Simulation summary

Task: estimate the vdW-DF-C09 result for Sc2InGaO6 [P-3m1].
Answer: hole conductivity effective mass (directional harmonic mean) 0.661 m_e

Task: estimate the PBEsol result for CdZnGa4O8 [R3m] (remark: doubtful).
Answer: hole conductivity effective mass (directional harmonic mean) 2.138 m_e

Q: What does PBEsol give for Hf2Pt2GeSn [R3m]?
A: The hole conductivity effective mass (directional harmonic mean) is 0.393 m_e, the G_Hill is 67.48 GPa, the Hill-averaged Young's modulus is 177.2 GPa, the elastic stiffness c11 is 255.6 GPa and the elastic stiffness c12 is 113.3 GPa.

Q: What does r2SCAN give for Mg2SiTe3Se [Cm] (remark: doubtful)?
A: The hole conductivity effective mass (directional harmonic mean) is 0.815 m_e.

Q: What does r2SCAN give for MgZnGeO4 [Imma]?
A: The hole conductivity effective mass (directional harmonic mean) is 0.944 m_e and the max. Γ phonon freq. (computed cell) is 715.2 cm-1.

Task: estimate the PBEsol result for Na2TiTeO6 [Fm-3m] (remark: doubtful).
Answer: hole conductivity effective mass (directional harmonic mean) 1.351 m_e

Task: estimate the HSE06 result for CsRbLi2Hg2S4 [Cmm2] (remark: doubtful).
Answer: hole conductivity effective mass (directional harmonic mean) 1.132 m_e

Q: What does PBEsol give for Sr3PtO4 [I4/mmm] (remark: doubtful)?
A: The hole conductivity effective mass (directional harmonic mean) is 2.026 m_e.

Q: What does TASK give for AgCdPO4 [I-4]?
A: The hole conductivity effective mass (directional harmonic mean) is 3.620 m_e.

Q: What does LMBJ give for In2Ga4AsP3Sb2 [C2] (remark: doubtful)?
A: The hole conductivity effective mass (directional harmonic mean) is 0.178 m_e.

Q: What does r2SCAN give for SnSi3S8 [P-4] (remark: doubtful)?
A: The hole conductivity effective mass (directional harmonic mean) is 1.349 m_e.

Q: What does rMS-RPBEl give for BaZnS2 [R-3m]?
A: The hole conductivity effective mass (directional harmonic mean) is 1.043 m_e.

Q: What does LAK give for AlInWO6 [P312]?
A: The hole conductivity effective mass (directional harmonic mean) is 0.964 m_e and the mixing energy relative to Al2WO6 and In2WO6 in the P-31m structure is 45.62 meV atom⁻¹.

Task: estimate the LAK result for HfTi2FeOs2Al6 [Imm2] (remark: doubtful).
Answer: hole conductivity effective mass (directional harmonic mean) 0.653 m_e

Q: What does rVV10 give for AsScSeTe2 [R-3m] (remark: doubtful: the gap is so narrow that the bands may be inverted)?
A: The hole conductivity effective mass (directional harmonic mean) is 0.140 m_e.

Task: estimate the r2SCAN result for Pb2CdSn2S5 [R-3m].
Answer: hole conductivity effective mass (directional harmonic mean) 0.221 m_e

Q: What does HSE06 give for RbKH2I4 [I222] (remark: doubtful)?
A: The hole conductivity effective mass (directional harmonic mean) is 0.845 m_e.

Task: estimate the rev-vdW-DF2 result for Cd4ZnTe5 [I-4m2].
Answer: hole conductivity effective mass (directional harmonic mean) 0.127 m_e

Task: estimate the r2SCAN result for Mg2Zn4Se3S2Te [P1].
Answer: hole conductivity effective mass (directional harmonic mean) 0.413 m_e, max. Γ phonon freq. (computed cell) 345.5 cm-1 and mixing energy relative to Mg2Zn4S5Te and Mg2Zn4Se5Te in the P3 structure 6.307 meV atom⁻¹

Q: What does r2SCAN give for Rb2AuCl [R3m]?
A: The hole conductivity effective mass (directional harmonic mean) is 2.623 m_e.

Q: What does r2SCAN give for KMgPCl6 [P312] (remark: doubtful)?
A: The hole conductivity effective mass (directional harmonic mean) is 6.653 m_e.

Q: What does mTASK give for B4PAsSb2 [Pmm2]?
A: The hole conductivity effective mass (directional harmonic mean) is 0.196 m_e.

Q: What does LDA+U give for Cu3AlGa2S6 [C2/m] (remark: doubtful)?
A: The hole conductivity effective mass (directional harmonic mean) is 0.576 m_e.

Task: estimate the r2SCAN result for ZnInGaSe3Te [P1].
Answer: hole conductivity effective mass (directional harmonic mean) 0.329 m_e

Task: estimate the PBEsol result for Sc4N2O3 [C2/m] (remark: doubtful).
Answer: hole conductivity effective mass (directional harmonic mean) 2.632 m_e

Task: estimate the optB88-vdW result for ScGaSe2O6F2 [Pm] (remark: doubtful).
Answer: hole conductivity effective mass (directional harmonic mean) 2.215 m_e

Task: estimate the PBEsol result for Cd4Zn2SeS3Te2 [C2] (remark: doubtful).
Answer: hole conductivity effective mass (directional harmonic mean) 0.196 m_e

Task: estimate the r2SCAN result for BaMgAg2V2O8 [P-3] (remark: doubtful).
Answer: hole conductivity effective mass (directional harmonic mean) 2.244 m_e

Task: estimate the LDA result for PdPbCl6 [R-3m] (remark: doubtful).
Answer: hole conductivity effective mass (directional harmonic mean) 2.528 m_e

Task: estimate the WC result for Zn2PCl2 [C2/m].
Answer: hole conductivity effective mass (directional harmonic mean) 0.655 m_e

Task: estimate the TASK result for ZrOHI [R-3m].
Answer: hole conductivity effective mass (directional harmonic mean) 0.538 m_e

Task: estimate the PBEsol result for NaLuAs2O7 [C2] (remark: doubtful).
Answer: hole conductivity effective mass (directional harmonic mean) 4.036 m_e